Computed values

At the HSE level, N_S in free-standing monolayer GaS (remark: such sites, shapes and spins missed their lab check) shows an overall spin moment when the charge is -1 of 0.0 μ_B, a N–Ga bond length to the nearest neighbor (q = -1) of 1.89 Å and a Bader charge of N for the defect in charge state -1 of -1.56 e. According to HSE, O vacancy with added Cl near the amorphous Al₂O₃/amorphous In₃GaZn₂O₈ interface (0.4 Å deep in a-In₃GaZn₂O₈, measured from interface 1) (remark: one site in one model) has a total spin moment in charge state +1 of 0.00 μ_B, a nearest-neighbor distance of the Cl atom, to Zn, charge state +1 of 2.458 Å and an IAO atomic charge of Cl for the defect in charge state +1 of -0.34 e. At the HSE level, Cl on S's site beside Cl on S's site in the same plane in free-standing monolayer 2H-WS2 (remark: the spin is unsure; such sites, shapes and spins missed their lab check) shows an overall spin moment when the charge is 0 of 2 μ_B. According to HSE, substitutional Cd on the B site (Cd_B) in freestanding monolayer h-BN (remark: such sites, shapes and spins missed their lab check) has an overall spin moment when the charge is -1 of 0.0 μ_B, a Cd–N bond length to the nearest neighbor (q = -1) of 2.07 Å, a Bader charge of Cd for the defect in charge state -1 of 1.09 e, an overall spin moment when the charge is -2 of 1 μ_B, a Cd–N bond length to the nearest neighbor (q = -2) of 2.19 Å and a Bader charge of Cd for the defect in charge state -2 of 0.42 e.